Simulation summary

K2CeMgSe4 (space group P2/m) by r²SCAN+rVV10 -> electron DOS effective mass 36 mₑ, CB effective density of states at room temperature 5.4e+21 cm⁻³, energy separation to the next conduction band 0.00 eV, effective mass of holes 2.3 mₑ, m$_{h}$* (DOS) 3.6 mₑ, N$_{V}$ (300 K) 1.7e+20 cm⁻³
natrolite (Na$_{2}$Al$_{2}$Si$_{3}$O$_{10}$·2H$_{2}$O) by DFT-r2SCAN -> electron DOS effective mass 0.52 mₑ, CB effective density of states at room temperature 9.4e+18 cm⁻³, energy separation to the next conduction band 1.72 eV, effective mass of holes 3.8 mₑ, m$_{h}$* (DOS) 11 mₑ, N$_{V}$ (300 K) 8.6e+20 cm⁻³
Ruddlesden–Popper Li$_{2}$CaTa$_{2}$O$_{7}$ (space group Pnma, No. 62) by DFT-r2SCAN -> electron DOS effective mass 1.9 mₑ, CB effective density of states at room temperature 6.4e+19 cm⁻³, energy separation to the next conduction band 0.00 eV, effective mass of holes 5.2 mₑ, m$_{h}$* (DOS) 8.1 mₑ, N$_{V}$ (300 K) 5.8e+20 cm⁻³
Ra$_{2}$YbAmO$_{6}$ (space group Fm$\bar{3}$m, No. 225) by DFT-r2SCAN -> electron DOS effective mass 3.6 mₑ, CB effective density of states at room temperature 1.7e+20 cm⁻³, energy offset of the next same-spin conduction band 0.05 eV, separation between the spin-up and spin-down conduction band minima 0.98 eV, effective mass of holes 5.6 mₑ, m$_{h}$* (DOS) 5.4 mₑ
Li$_{8}$PoO$_{6}$ (space group R$\bar{3}$, No. 148) by DFT-r2SCAN -> electron DOS effective mass 2.3 mₑ, CB effective density of states at room temperature 8.6e+19 cm⁻³, energy separation to the next conduction band 0.49 eV, effective mass of holes 6.5 mₑ, m$_{h}$* (DOS) 13 mₑ, N$_{V}$ (300 K) 1.2e+21 cm⁻³
MgMn$_{2}$(PO$_{4}$)$_{2}$F$_{2}$ (space group P$\bar{1}$, No. 2) by r²SCAN+U -> electron DOS effective mass 9.9 mₑ, CB effective density of states at room temperature 7.8e+20 cm⁻³, energy offset of the next same-spin conduction band 0.15 eV, effective mass of holes 8.9 mₑ, m$_{h}$* (DOS) 10 mₑ, N$_{V}$ (300 K) 8.1e+20 cm⁻³
La$_{15}$GdO$_{24}$ (space group C2, No. 5) by DFT-r2SCAN -> electron DOS effective mass 0.66 mₑ, CB effective density of states at room temperature 1.3e+19 cm⁻³, energy offset of the next same-spin conduction band 0.33 eV, separation between the spin-up and spin-down conduction band minima 0.01 eV, effective mass of holes 6.7 mₑ, m$_{h}$* (DOS) 4.2 mₑ
Rb$_{2}$SrAs$_{2}$O$_{7}$ (space group C2/c, No. 15) by DFT-r2SCAN -> electron DOS effective mass 0.48 mₑ, CB effective density of states at room temperature 8.3e+18 cm⁻³, energy separation to the next conduction band 0.78 eV, effective mass of holes 4.7 mₑ, m$_{h}$* (DOS) 4.5 mₑ, N$_{V}$ (300 K) 2.4e+20 cm⁻³
Zn$_{3}$Ga$_{2}$Cr$_{12}$S$_{24}$ (space group I$\bar{4}$m2, No. 119) by DFT-r2SCAN -> electron DOS effective mass 0.30 mₑ, CB effective density of states at room temperature 4.1e+18 cm⁻³, energy offset of the next same-spin conduction band 0.41 eV, separation between the spin-up and spin-down conduction band minima 0.33 eV, effective mass of holes 5.1 mₑ, m$_{h}$* (DOS) 5.4 mₑ
FrKF$_{4}$ (space group C2/c, No. 15) by DFT-r2SCAN -> electron DOS effective mass 43 mₑ, CB effective density of states at room temperature 7.2e+21 cm⁻³, energy offset of the next same-spin conduction band 0.00 eV, effective mass of holes 28 mₑ, m$_{h}$* (DOS) 15 mₑ, N$_{V}$ (300 K) 1.5e+21 cm⁻³
CaCuMg$_{30}$O$_{32}$ (space group P4/mmm, No. 123) by DFT-r2SCAN -> electron DOS effective mass 10 mₑ, CB effective density of states at room temperature 8.4e+20 cm⁻³, energy offset of the next same-spin conduction band 2.88 eV, effective mass of holes 45 mₑ, m$_{h}$* (DOS) 8.2 mₑ, N$_{V}$ (300 K) 5.9e+20 cm⁻³
NaCoSeS (space group R3m, No. 160) by DFT-r2SCAN -> electron DOS effective mass 1.7 mₑ, CB effective density of states at room temperature 5.6e+19 cm⁻³, energy separation to the next conduction band 1.10 eV, effective mass of holes 4.6 mₑ, m$_{h}$* (DOS) 9.9 mₑ, N$_{V}$ (300 K) 7.9e+20 cm⁻³
SrHf$_{4}$N$_{6}$ (space group Cmcm, No. 63) by DFT-r2SCAN -> electron DOS effective mass 0.77 mₑ, CB effective density of states at room temperature 1.7e+19 cm⁻³, energy separation to the next conduction band 0.00 eV, effective mass of holes 1.4 mₑ, m$_{h}$* (DOS) 2.4 mₑ, N$_{V}$ (300 K) 9.1e+19 cm⁻³
C$_{16}$H$_{12}$N$_{2}$O$_{8}$Zn (space group Fdd2, No. 43) by r²SCAN+rVV10 -> electron DOS effective mass 6.2 mₑ, CB effective density of states at room temperature 3.9e+20 cm⁻³, energy separation to the next conduction band 0.00 eV, effective mass of holes 21 mₑ, m$_{h}$* (DOS) 18 mₑ, N$_{V}$ (300 K) 2e+21 cm⁻³
CsKEu2I6 (space group Amm2) by r²SCAN+rVV10 -> electron DOS effective mass 0.47 mₑ, CB effective density of states at room temperature 8e+18 cm⁻³, energy offset of the next same-spin conduction band 0.08 eV, separation between the spin-up and spin-down conduction band minima 0.33 eV, effective mass of holes 24 mₑ, m$_{h}$* (DOS) 14 mₑ
TlCr$_{3}$S$_{5}$ (space group C2/m, No. 12) by DFT-r2SCAN -> electron DOS effective mass 2.9 mₑ, CB effective density of states at room temperature 1.3e+20 cm⁻³, energy offset of the next same-spin conduction band 0.17 eV, separation between the spin-up and spin-down conduction band minima 0.07 eV, effective mass of holes 1.3 mₑ, m$_{h}$* (DOS) 0.85 mₑ
TmOCl (space group R-3m) by r²SCAN+rVV10 -> electron DOS effective mass 4.0 mₑ, CB effective density of states at room temperature 2e+20 cm⁻³, energy separation to the next conduction band 1.64 eV, effective mass of holes 2.5 mₑ, m$_{h}$* (DOS) 4.7 mₑ, N$_{V}$ (300 K) 2.5e+20 cm⁻³
C$_{14}$H$_{15}$N$_{3}$O$_{5}$S$_{2}$ (space group P1, No. 1) by r²SCAN+rVV10 -> electron DOS effective mass 6.6 mₑ, CB effective density of states at room temperature 4.3e+20 cm⁻³, energy separation to the next conduction band 0.15 eV, effective mass of holes 26 mₑ, m$_{h}$* (DOS) 14 mₑ, N$_{V}$ (300 K) 1.3e+21 cm⁻³
NaNbN$_{2}$ (space group R$\bar{3}$m, No. 166) by DFT-r2SCAN -> electron DOS effective mass 1.6 mₑ, CB effective density of states at room temperature 5.1e+19 cm⁻³, energy separation to the next conduction band 2.16 eV, effective mass of holes 0.40 mₑ, m$_{h}$* (DOS) 1.4 mₑ, N$_{V}$ (300 K) 4.3e+19 cm⁻³
AcFeO3 (space group Pm-3m) by r²SCAN+U -> electron DOS effective mass 15 mₑ, CB effective density of states at room temperature 1.5e+21 cm⁻³, energy offset of the next same-spin conduction band 0.00 eV, effective mass of holes 0.84 mₑ, m$_{h}$* (DOS) 8.2 mₑ, N$_{V}$ (300 K) 5.9e+20 cm⁻³
YSe$_{3}$ (space group C2, No. 5) by r²SCAN+rVV10 -> electron DOS effective mass 0.83 mₑ, CB effective density of states at room temperature 1.9e+19 cm⁻³, energy separation to the next conduction band 1.46 eV, effective mass of holes 2.2 mₑ, m$_{h}$* (DOS) 6.0 mₑ, N$_{V}$ (300 K) 3.7e+20 cm⁻³
Nd$_{4}$N$_{2}$Te$_{3}$ (space group Pnma, No. 62) by r²SCAN+rVV10 -> electron DOS effective mass 1.4 mₑ, CB effective density of states at room temperature 4.3e+19 cm⁻³, energy separation to the next conduction band 0.00 eV, effective mass of holes 0.59 mₑ, m$_{h}$* (DOS) 1.2 mₑ, N$_{V}$ (300 K) 3.2e+19 cm⁻³
Fe(H2PO2)3 (space group R-3) by r²SCAN+rVV10 -> electron DOS effective mass 22 mₑ, CB effective density of states at room temperature 2.5e+21 cm⁻³, energy offset of the next same-spin conduction band 0.00 eV, separation between the spin-up and spin-down conduction band minima 0.04 eV, effective mass of holes 5.9 mₑ, m$_{h}$* (DOS) 7.7 mₑ
(NH$_{4}$)$_{2}$PuCl$_{6}$ (space group Fm$\bar{3}$m, No. 225) by r²SCAN+rVV10 -> electron DOS effective mass 10 mₑ, CB effective density of states at room temperature 8.3e+20 cm⁻³, energy offset of the next same-spin conduction band 0.00 eV, m$_{h}$* (DOS) 27 mₑ, N$_{V}$ (300 K) 3.5e+21 cm⁻³, splitting between the top valence band and the next same-spin band 0.14 eV